Simulation summary

Task: estimate the PBEsol ΔSCF on r²SCAN+rVV10 geometries result for a Cl atom (in Cl3Si; bonded to Si; one of 3 alike) of reacted SiCl4 (split into Cl3Si (on Ge) and Cl (on Si)) on clean, dimerized Si0.5Ge0.5(100) with p(2x2) dimer buckling (coverage 0.82 per nm²) (remark: not checked against measurements; one random arrangement of the alloy; other products may be lower).
Answer: core-level Cl 2p3/2 binding-energy shift (relative to Cl bonded to Si in gaseous SiCl4) -2.06 eV

Q: What does LAK on r²SCAN geometries give for rutile-phase GeO2 (space group P42/mnm) with 4.17% of the Ge atoms replaced by Ce (1.5×10²¹ cm⁻³) (periodic array of neutral dopants, at the undoped r2SCAN lattice, site symmetry mmm, no spin-orbit coupling) (remark: not checked against measurements; another form is close in energy, and other methods may prefer it)?
A: The mean energy of the Ce f level in the conduction band (above the valence band edge) is 3.59 eV, the bottom of the Ce f level in the conduction band (above the valence band edge) is 3.41 eV, the top of the Ce f level in the conduction band (above the valence band edge) is 3.72 eV, the filling of the Ce f level in the conduction band is 0.0 % and the share on Ce of the Ce f level in the conduction band is 89 %.

Q: What does harmonic transition-state theory on r²SCAN+rVV10//rev-vdW-DF2 give for the reaction Ir(C2H4)2(acac)* → Ir(CH3C(O)CC(CH3)O)(C2H4)2* + H* on Ir(211) precovered with 7.7 CO per nm² (1.82 nm² cell, acac: acetylacetonate) (remark: the same calculation in rev-vdW-DF2 missed its lab check on clean surfaces' barriers; may be too fast, as any rise to the separated fragments isn't counted)?
A: The log10 of the forward rate constant in s⁻¹ (200 °C) is 7.9, the log10 of the forward rate constant in s⁻¹ (300 °C) is 8.8, the log10 of the forward rate constant in s⁻¹ (400 °C) is 9.4 and the log10 of the reaction probability per collision from the gas (300 °C, if the layer doesn't block it) is 0.0.

Q: What does HISS give for a Ni interstitial in baddeleyite-type HfO2 (net spin 0 μB at charge 0 and 1 μB at charge -1) (remark: a lower electronic state was found; one charge is never the lowest (negative U); such values missed their lab check)?
A: The relaxation energy (charge 0, from the geometry of charge -1) is 1.30 eV, the Huang Rhys factor (charge 0, from the geometry of charge -1) is 32, the effective phonon energy (charge 0, along the 0/-1 configuration coordinate) is 35 meV and the effective phonon energy (charge -1, along the 0/-1 configuration coordinate) is 32 meV.

Task: estimate the r²SCAN molecular dynamics result for one impact of a neutral 5 eV Cl atom on reconstructed clean β-Si3N4(0001) (incident along the normal, on a line that passes 1.78 Å from N 0.8 Å below the top and 0.46 Å from Si 1.9 Å below the top, slab at 0 K) (remark: the total energy wasn't well conserved; one trajectory, not a mean).
Answer: kinetic energy of the atoms that stay (at the run's end, after 257 fs) 1.72 eV, gain in potential energy (at the run's end, after 257 fs) -0.23 eV and energy carried off by the damping that stands for the surrounding solid (at the run's end, after 257 fs) 3.63 eV

Q: What does rev-vdW-DF2 give for C2H5 adsorbed on Mo(110) precovered with 1.1 PhMe per nm² (1.75 nm² cell) (remark: this method missed its lab check on clean surfaces; the clean surface's cell may differ in width)?
A: The change in adsorption energy from the clean surface (positive if weaker) is 0.10 eV.

Q: What does LAK on r²SCAN geometries give for an O atom (bonded to 3 In and 1 Ga; 2.66 Å from the defect) at interstitial H (charge -1; as H on metal; nearest metals Ga at 1.6 Å, Ga at 1.6 Å, Ga at 2.5 Å, Ga at 3.1 Å and Ga at 3.3 Å) in a-InGaZnO (In:Ga:Zn = 1:4:1) (remark: such values missed their lab check; a learned potential made the glass; usually not the lowest form at this charge; includes a lasting rearrangement of the glass)?
A: The quadrupole coupling C_Q of ¹⁷O is 1.97 MHz.

Task: estimate the TASK result for interstitial H near the interface of orthorhombic HfO2(100) on amorphous SiO2 (1.8 Å into the amorphous SiO2 from interface 1, bonded to 1 O at charge +1, bonded to 1 Si at charge -1) (remark: one site in one model; shallow levels aren't counted).
Answer: stable charge with the Fermi level at the VBM of orthorhombic HfO2 1 e and stable charge with the Fermi level at the CBM of orthorhombic HfO2 -1 e

Task: estimate the BEEF-vdW on rev-vdW-DF2 geometries result for an ordered monolayer of the carboxylic acid C12H25NO2 (R-COOH → RCOO* + ½ H2, R = 11-aminoundecyl) on bare Ag(111) (5.56 molecules per nm², 2 per cell) (remark: this kind of calculation missed its lab check; such changes were mostly too negative).
Answer: change in work function on coating -0.46 eV

Task: estimate the rev-vdW-DF2//r²SCAN+rVV10 result for the reaction Y* + 3 HCl(g) + DME(g) → Y vacancy holding 3 H + YCl3(DME)(g) (DME = 1,2-dimethoxyethane) at a top Y atom (originally bonded to 5 O) on clean (111) surface of bixbyite Y2O3 (1.94 nm² cell) (remark: not checked against measurements).
Answer: overall reaction energy per atom removed -2.04 eV

Q: What does r²SCAN+rVV10//rev-vdW-DF2 give for Ti(CH3CH(CH3)O)4 adsorbed on Si-terminated C54-TiSi2(111) precovered with 3.3 N(CH3)2 per nm² (1.82 nm² cell) (remark: the same calculation in rev-vdW-DF2 missed its lab check on clean surfaces; it binds differently on the clean surface)?
A: The change in adsorption energy from the clean surface (positive if weaker) is 1.19 eV.

Task: estimate the r²SCAN+rVV10 result for HCOOH on Ge(100)-(2×1) bearing an OH–H pair on every dimer in the same-side (non-alternating) arrangement along the row (coverage 0.78 per nm², intact).
Answer: deformation energy of the surface 0.12 eV, deformation energy of the adsorbate 0.11 eV, interaction energy of the deformed adsorbate and surface -1.10 eV, nonlocal dispersion term of the adsorption energy -0.16 eV, zero-point energy change on adsorption 0.03 eV and highest harmonic wavenumber of the adsorbate 3015 cm-1